{"formula": "RbMgIrCl6", "sg": "P312", "case": "(11-20) surface, 6.3 Å film", "xc": "DFT-HSE06", "calculated band gap [eV]": 2.36}
{"formula": "Ba₂YHfO₆", "sg": "No. 225", "case": "Mo_Hf, 1 out of 4", "xc": "r2SCAN+rVV10", "electronic density of states near the Fermi level (within about 0.4 eV) [states/eV per atom]": 0.539, "spin polarization ratio near the Fermi energy [%]": -30.06, "total magnetic moment per cell [μ_B]": 1.966, "maximum local spin moment [μ_B]": 0.150}
{"formula": "Sc₄RuRh₂Sn", "sg": "No. 166", "case": "In_Sn, 1 out of 4", "xc": "r2SCAN+SOC", "electronic density of states near the Fermi level (within about 0.4 eV) [states/eV per atom]": 0.467}
{"formula": "CsRbMgI₄", "sg": "No. 107", "xc": "DFT-r2SCAN", "effective mass of electrons [m₀]": 0.48}